According to HISS, CaAg2Ga in R-3m has a density of states within about 0.2 eV of the Fermi level of 0.285 states/eV per atom and a mean Fermi velocity of 10.59 10⁵ m/s.

According to r2SCAN, SrMgCuF8 in Cm has a largest spin moment on one atom of 0.718 μB and a median energy of the optical transitions of 1.175 eV.

According to LDA, Y₂SeSTe in Imm2, #44 has an energy of mixing from Y2Se2Te and Y2S2Te in the Immm structure of 11.03 meV/atom, a shear modulus (Hill average) of 25.34 GPa, a Young's modulus (Hill average) of 64.70 GPa, a Poisson's ratio (Hill average) of 0.277, a longitudinal speed of sound in a polycrystal of 4.138 km/s and a transverse speed of sound in a polycrystal of 2.299 km/s.

At the LDA level, neutral Sn_{Te} (site 1 of 3) in SnPb₅Se₃Te₃ in Cm, #8 (36 atoms/cell) (remark: doubtful: the moment doesn't fit the electron count, so bands are partly filled on this k-mesh) shows a net spin moment of the cell of 0.556 μB and a largest spin moment on one atom of 0.184 μB.

At the GAM level, the (0001) Al₂Ti₆O surface in P-3m1, #164 (slab thickness = 13.9 Å) shows a work function of 4.38 eV.

At the HSEsol level, Al₈Pt₅Ru₃ in Pm-3m, #221 (remark: doubtful) shows a density of states within about 0.4 eV of the Fermi level of 0.254 states/eV per atom.

According to PET-OMat-S (machine-learned potential), Al₄CoIr₅ in P4/mmm, #123 has a volume of 13.6 Å³ per atom.

According to PBEsol, neutral V_{Zn} (14-fold site) in Zn₁₀Co₂Y in C2/m, #12 (26 atoms/cell) (remark: doubtful: it relaxed to a cell whose proportions differ from the given one's by over 8%) has a density of states within about 0.4 eV of the Fermi level of 0.532 states/eV per atom, a spin polarisation near the Fermi level of -22.09 %, a net spin moment of the cell of 4.106 μB and a largest spin moment on one atom of 1.137 μB.

According to HSE06, the (101) Mo₄VSi₃ surface in I4/mcm, #140 (slab thickness = 10.7 Å) has a density of states within about 0.2 eV of the Fermi level of 0.547 states/eV per atom.

At the BEEF-vdW level, a neutral Ga-on-In antisite (next to 1 As and 3 N) in InGaNAs in Cm (32-atom cell, from the pure elements) (remark: doubtful: it includes the strain energy of another functional's geometry) shows a defect formation energy of -0.33 eV.

According to SCAN+rVV10, ZnAs₂F₁₂ in P-1, #2 has a theoretical band gap of 5.06 eV.

At the r2SCAN level, Cu₆Ag₂Rh₃Ni in I4mm, #107 shows an energy of formation of 0.12 eV per atom.

According to LDA, a neutral Y interstitial in rock-salt YSe in Fm-3m (32-atom cell, Se-rich) (remark: doubtful: it includes the strain energy of another functional's geometry) has a defect formation energy of 8.19 eV.

According to PBEsol+DMFT, La3V2N6 in I4/mmm has a largest lasting moment of a d shell in the paramagnet of 0.094 μB, a largest instantaneous moment of a d shell of 1.592 μB and a mass enhancement of the quasiparticles of 1.139.

At the WC level, AgAu₂ in Cmcm, #63 shows a density of states within about 0.2 eV of the Fermi level of 0.293 states/eV per atom.

According to HSE06, Zn substituting for Ga (next to 1 Ga and 3 Pt) in Y3PtGa3 in P-1 (1 in 12) has a substitution energy of 0.73 eV.

According to rev-vdW-DF2, ordered Sn₀.₃₁₂₅Ge₀.₃₁₂₅Si₀.₃₇₅ in Cm, #8 (remark: doubtful: it includes the strain energy of another functional's geometry) has an energy of formation of 0.16 eV per atom.

At the HISS level, the (11-20) Co₂Fe₂Mn₃ surface in R-3m, #166 (slab thickness = 3.6 Å) shows a net moment of 3.00 μB per atom.

According to HSEsol+SOC, the (010) Pt₂GeSi₂ surface in P2₁/m, #11 (slab thickness = 7.2 Å) has a density of states within about 0.2 eV of the Fermi level of 0.392 states/eV per atom.

According to HSEsol, Sb_{Sn} in SnGa₂Ti₅ in Fmmm, #69 (1 out of 4) has a density of states within about 0.4 eV of the Fermi level of 0.716 states/eV per atom.

At the HISS level, the (101) CuPt₅W₄ surface in P4/mmm, #123 (slab thickness = 10.8 Å) shows a density of states within about 0.2 eV of the Fermi level of 0.451 states/eV per atom.

At the HSE06 level, the (11-20) CuAg₆ surface in R-3, #148 (slab thickness = 3.7 Å) shows a work function of 4.29 eV.

At the HSEsol level, the (010) surface of Ti2Nb2CN3 in C2/m (6.1 Å film) shows a density of states within about 0.2 eV of the Fermi level of 0.295 states/eV per atom.

According to PBEsol, the (100) V₅Ti surface in Cmmm, #65 (slab thickness = 4.3 Å) has a surface energy of 2.46 J/m².

At the SCAN+rVV10 level, neutral Pt_{Si} (4-fold site) in Pt₄Sr₂Si₃ in C2, #5 (36 atoms/cell) (remark: doubtful: the cells may differ in a second way, such as a distortion that only some of them made, so their differences needn't come from the stated change) shows a density of states within about 0.4 eV of the Fermi level of 0.424 states/eV per atom.

According to PBEsol, neutral V_{Al} (site 4 of 4) in Al₄GaB₃N₈ in Cm, #8 (32 atoms/cell) (remark: doubtful: the moment doesn't fit the electron count, so bands are partly filled on this k-mesh) has a net spin moment of the cell of 1.125 μB and a largest spin moment on one atom of 0.506 μB.

According to HISS, the (10-10) surface of TiNb2Ru3 in P-3m1 (11.4 Å film) (remark: doubtful: it includes the strain energy of another functional's geometry) has a surface energy of 2.63 J/m².

According to WC, a (101) thin film of Ru₂BaAs₂ (around 8 Å in thickness, indices relative to the ordered structure's axes, outermost As exchanged for P) has a work function of 4.04 eV.

At the SevenNet-l3i5 (machine-learned potential) level, Hf₄C₂AsS in P-6m2, #187 shows a shear modulus (Hill average) of 78.83 GPa, a Young's modulus (Hill average) of 204.4 GPa, an elastic constant C11 of 268.8 GPa, an elastic constant C12 of 110.1 GPa, an elastic constant C13 of 128.1 GPa and an elastic constant C33 of 235.5 GPa.

At the LDA level, a (100) film of Sr2NiO3Cl (about 8 Å thick, with Mn for the outermost Ni) (remark: doubtful: the gap is so narrow that the bands may be crossed or inverted) shows a theoretical band gap of 0.02 eV.

At the r2SCAN+rVV10 level, Ti_{Ag} in chalcopyrite silver gallium telluride (1 out of 8) (remark: doubtful: the moment doesn't fit the electron count, so bands are partly filled on this k-mesh) shows a net spin moment of the cell of 2.778 μB and a largest spin moment on one atom of 1.660 μB.

At the PBEsol level, the (100) Ni₂HoGe₂ surface in I4/mmm, #139 (slab thickness = 4.0 Å) (remark: not the ground state) shows a work function of 4.21 eV.